At the rMS-RPBEl level, a neutral Ga-on-Bi antisite in BiGaSnTe (R3m) (28-atom cell, from the pure elements) (remark: doubtful: it includes the strain energy of another functional's geometry) shows a ΔEf of 0.52 eV.